HSE12 run on monoclinic Cd2BaCs2Te4(010) surface [C2/m, no. 12], slab thickness = 9.4 Å finished: calculated E_gap = 2.01 eV